Simulation summary

G0W0 from r²SCAN predicts that AlSbO4 (aluminium antimonate) [No. 113] (gap: G0W0, wavelength: 589, thickness: 500) has a theoretical Eg (G0W0, target gap for shifting the spectrum) of 2.38 eV and a theoretical G0W0 band gap of 2.38 eV.